Computed values

[DFT-HSE06] monoclinic HfO2 (P2_1/c, monoclinic), Zr_Hf–S_O pair, charge -1, spin 1/2, on the O site with 3 Hf at a mean 2.08 Å, about C1 symmetry, nucleus: S with 3 Hf at 2.37 to 3.06 Å, 1 Zr at 2.40 Å and 2 O at 2.68 to 2.70 Å, part of the defect, 2.4 Å from the atom with the most spin (remark: the isotropic part lacks core polarization): isotropic ³³S hyperfine coupling a = -5.32 MHz, axial ³³S hyperfine coupling b (A∥ = a + 2b) = 0.33 MHz
[DD-PBE0 on HSE06 geometries] beta-Ga2O3 (C2/m, monoclinic), V_Ga–S_O pair, charge 0, spin 1/2, on the Ga site with 4 O at a mean 1.84 Å and the O site with 3 Ga at a mean 1.87 Å, about C1 symmetry, nucleus: S with 1 O at 1.60 Å and 1 Ga at 2.30 Å, part of the defect and with the most spin (remark: a lower, rearranged state exists; the isotropic part lacks core polarization): isotropic ³³S hyperfine coupling a = 120 MHz, axial ³³S hyperfine coupling b (A∥ = a + 2b) = 63.0 MHz
[DD-PBE0 on HSE06 geometries] wurtzite AlN (P63mc), S on N's site next to Ti on Al's site, charge +1, spin 1/2, about Cs symmetry, nucleus: S with 3 Al at 2.21 Å and 1 Ti at 2.36 Å, part of the defect, 2.36 Å from the atom with the most spin (remark: the isotropic part lacks core polarization): isotropic ³³S hyperfine coupling a = -8.30 MHz, axial ³³S hyperfine coupling b (A∥ = a + 2b) = -0.62 MHz
[r2SCAN on HSE06 geometries] 4H-SiC (P63mc), S on C's site next to a vacancy of Si, 4H polytype, charge +1, spin 3/2, on the hexagonal site of Si and the quasi-cubic site of C, about Cs symmetry, nucleus: S with 3 Si at 2.19 to 2.20 Å, part of the defect, 3.01 Å from the atom with the most spin (remark: a state with opposed spins is lower; the ground state is unsure; the isotropic part lacks core polarization): isotropic ³³S hyperfine coupling a = 30.0 MHz, axial ³³S hyperfine coupling b (A∥ = a + 2b) = 2.52 MHz
[DD-PBE0 on HSE06 geometries] diamond cubic Si (Fd-3m), S on Si's site next to Zn on Si's site, charge +1, spin 1/2, about Cs symmetry, nucleus: S with 3 Si at 2.34 to 2.35 Å and 1 Zn at 2.59 Å, part of the defect, 4.03 Å from the atom with the most spin (remark: probably depends on the cell's size; the isotropic part lacks core polarization): isotropic ³³S hyperfine coupling a = -1.11 MHz, axial ³³S hyperfine coupling b (A∥ = a + 2b) = 0.59 MHz
[DD-PBE0 on HSE06 geometries] alpha-quartz SiO2, S_O–Ga_Si pair, charge 0, spin 1/2, about C1 symmetry, nucleus: S with 1 Si at 2.12 Å and 1 Ga at 2.34 Å, part of the defect and with the most spin (remark: the isotropic part lacks core polarization): isotropic ³³S hyperfine coupling a = 27.0 MHz, axial ³³S hyperfine coupling b (A∥ = a + 2b) = 85.2 MHz
[DD-PBE0 on HSE06 geometries] wurtzite ZnO (P63mc), N on O's site next to S on O's site, charge +2, spin 1/2, about C1 symmetry, nucleus: S with 1 N at 1.67 Å and 3 Zn at 2.33 to 2.38 Å, part of the defect, 1.67 Å from the atom with the most spin (remark: the isotropic part lacks core polarization): isotropic ³³S hyperfine coupling a = 5.33 MHz, axial ³³S hyperfine coupling b (A∥ = a + 2b) = 36.5 MHz
[DD-PBE0 on HSE06 geometries] zinc-blende GaP (F-43m), S on P's site next to a vacancy of Ga, charge -1, spin 1/2, about Cs symmetry, nucleus: S with 3 Ga at 2.34 to 2.35 Å, part of the defect, 3.77 Å from the atom with the most spin (remark: the isotropic part lacks core polarization): isotropic ³³S hyperfine coupling a = -0.91 MHz, axial ³³S hyperfine coupling b (A∥ = a + 2b) = 0.36 MHz
[PBEsol on HSE06 geometries] HfZrO4 (Pc, monoclinic), S_O, polar orthorhombic phase, Hf and Zr in alternate (001) planes, charge +3, spin 1/2, on the O site with 2 Hf and 1 Zr at a mean 2.11 Å, about C1 symmetry, nucleus: S with 1 O at 1.64 Å, 1 Zr at 2.46 Å and 3 Hf at 2.51 to 3.03 Å, part of the defect and with the most spin (remark: this charge is never the stable one; the isotropic part lacks core polarization): isotropic ³³S hyperfine coupling a = 99.7 MHz, axial ³³S hyperfine coupling b (A∥ = a + 2b) = 43.3 MHz
[PBEsol on HSE06 geometries] diamond-cubic Ge (Fd-3m), C on Ge's site next to S on Ge's site, at the measured lattice, charge +1, spin 1/2, about C3v symmetry, nucleus: S with 3 Ge at 2.40 Å, part of the defect, 3.29 Å from the atom with the most spin (remark: the isotropic part lacks core polarization): isotropic ³³S hyperfine coupling a = 28.8 MHz, axial ³³S hyperfine coupling b (A∥ = a + 2b) = 0.44 MHz